First-principles data

When SnLiSbCl₆ (space group P312, no. 149) is calculated with r2SCAN+rVV10, the density of states effective mass for electrons is 1.9 m_0, the electron effective density of states (Nc) at 300 K is 6.5e+19 per cm³, the energy separation between the two lowest conduction bands is 0.00 eV, the mh* is 1.1 m_0, the hole density-of-states effective mass is 1.1 m_0 and the valence band effective density of states Nv at 300 K is 2.9e+19 per cm³.
We ran DFT-r2SCAN on TiHf₃Ba₄O₁₂ (space group Amm2, no. 38) and found that its density of states effective mass for electrons is 3.6 m_0, its electron effective density of states (Nc) at 300 K is 1.7e+20 per cm³, its energy separation between the two lowest conduction bands is 0.13 eV, its mh* is 2.4 m_0, its hole density-of-states effective mass is 5.2 m_0 and its valence band effective density of states Nv at 300 K is 3e+20 per cm³.